First-principles data

formula, space group, case, functional, (110) out-of-plane strain [%]
FeCo2Pd, P4mm, +1.2% biaxial strain in the (110) plane, PBE, -1.516
AlBN2, No. 115, +1% biaxial strain in the (110) plane, PBEsol, -0.956
lead aluminum niobium oxide (Pb2AlNbO6), No. 123, +2.4% biaxial strain in the (110) plane, PBEsol, -1.645
barium zirconium lead oxide (Ba2ZrPbO6), No. 123, +1% biaxial strain in the (110) plane, PBE, -0.590
Ba2NbTiO6, P4/mmm, +1% biaxial strain in the (110) plane, PBEsol, -0.668
lithium manganese vanadium fluoride (LiMnVF6), No. 102, -0.75% biaxial strain in the (110) plane, r2SCAN, 0.498
Fe-Co-Ni compound Fe2Co3Ni3, No. 99, +3% biaxial strain in the (110) plane, PBEsol, -1.769
Fe-Pt-Co compound Fe6PtCo, No. 123, -3% biaxial strain in the (110) plane, PBEsol, 4.355
strontium copper oxide (SrCu2O2), No. 141, +2% biaxial strain in the (110) plane, r2SCAN, -2.522
PbFCl-type ZrOS, -, -1.2% biaxial strain in the (110) plane, r2SCAN, 0.875
T-La2CuO4, No. 139, +3.6% biaxial strain in the (110) plane, PBEsol, -3.384
sodium aluminum silicide (NaAlSi), No. 129, -0.5% biaxial strain in the (110) plane, PBE, 0.372